Simulation summary

When the (010) facet of Na2SiAs2 (Ibam) is calculated with band alignment in G0W0 (on r2SCAN's bands), the E_vac − E_VBM at the G0W0 level is 4.45 eV and the electron affinity χ of the lowest-energy surface from G_0W_0 is 2.75 eV.
We ran r2SCAN+rVV10 on the (101) facet of Pb5S2Br6 (C2/m) and found that its surface energy is 0.28 J m⁻².
We ran the study of a defect (r2SCAN, against HSE06's band edges) on interstitial Fe in triclinic WO3 (P-1) and found that its ΔE_f of the defect at midgap under optimal growth conditions for its formation is -2.57 eV and its interstitial E_f at E_F = E_g/2 (elemental chemical potential) is -3.34 eV.
When MgZnO2 (I-42d) is calculated with r2SCAN+rVV10, the net magnetization is 0.00 μB/atom.
When the (001) facet of CdAs2 (P4_12_12) is calculated with r2SCAN (remark: on (001), next to As and Cd), the DFT-r2SCAN reaction barrier for H2 dissociation starting from the free molecule and clean surface is 1.066 eV, the DFT-r2SCAN energy of side-by-side H2 dissociation products is 0.42 eV and the energy of the H2 dissociation transition state with the r2SCAN functional is 1.07 eV.
When Cd3BeS4 (P-43m) is calculated with r2SCAN+rVV10, the D_calc is 4.51 g cm⁻³, the energy relative to competing phases is 46 meV atom⁻¹ and the cohesive energy (E_coh) is 3.36 eV per atom.
We ran HSE06 on CuPt2S4 (Fd-3m) (without spin polarization) and found that its D_calc is 7.80 g cm⁻³.
When Tl2TiO3 (Pnma) (start: r²SCAN) is calculated with GW (G₀W₀@r2SCAN), the computed electronic band gap is 3.34 eV.
When the (012) facet of Sc3InO2 (Pmmn) is calculated with r2SCAN, the work function is 3.70 eV.
When hexagonal perovskite Ba5Nb4O15 is calculated with r2SCAN+rVV10, the shear elastic modulus is 68 GPa and the Young's modulus E is 173 GPa.
When the (110) surface of chalcopyrite AgGaSe2 (I-42d) (atoms: as cut, against: water) is calculated with HSE06, as a correction to r2SCAN+rVV10, the ionisation energy calculated with HSE06 is 5.61 eV and the E_vac − E_C (HSE06) is 4.18 eV.
When the (130) facet of V3GaO (Cmcm) is calculated with r2SCAN, the surface energy is 1.45 J m⁻².
We ran the RPA on parting layers (on PBEsol's orbitals, with r2SCAN+rVV10's spacing and relaxation) on claudetite (As2O3) and found that its exfoliation energy per unit area at the RPA level is 12.5 meV Å⁻².
We ran r2SCAN on the (110) facet of BaPdS2 (Cmcm) and found that its IP is 3.47 eV.
When Li5GeP3 (C2/c) is calculated with r2SCAN, the shear elastic modulus is 33 GPa and the Young's modulus E is 77 GPa.
When Zn3Ga2Ge3N8 (P-4) is calculated with HSE06, the computed E_g (direct) is 2.91 eV and the computed electronic band gap E_g with SOC included is 2.91 eV.
We ran r2SCAN on Zr3Sb (I-4) (no spin) and found that its D_calc is 7.07 g cm⁻³, its cohesive energy (E_coh) is 5.48 eV per atom and its density of states at the Fermi energy is 0.597 per eV per atom.
We ran r2SCAN on Fe6SnSi (P4/mmm) and found that its ΔH_f is -0.03 eV per atom.
We ran DD-r2SCANH on ScAlCO (P6_3mc) and found that its E_g^dir − E_g (DD-r2SCANH) is 1.27 eV.
When Nb3Ga (P4_2/n) is calculated with r2SCAN, the ΔH_f is -0.20 eV per atom.
We ran r2SCAN on a dilute Al impurity in HfRhSi (Pnma) and found that its Al solution enthalpy is -0.54 eV, its enthalpy of solution of Al at saturation is 0.28 eV and its misfit volume of Al is 3.2 Å³.
We ran r2SCAN on the (010) surface of ZrNbO4 (C2/m) and found that its surface energy is 0.84 J m⁻².
We ran r2SCAN on the helium interstitial (He_{i}) in hexagonal NbSi2 and found that its He–host binding energy for a single guest atom is -4.72 eV, its relaxation volume Ω_rel of an interstitial helium atom is 8.2 Å³ and its net cell magnetic moment change ΔM for one added He atom is 0.00 Bohr magnetons.
We ran r2SCAN on Ho2Mn2O7 pyrochlore and found that its shear elastic modulus is 125 GPa and its Young's modulus E is 314 GPa.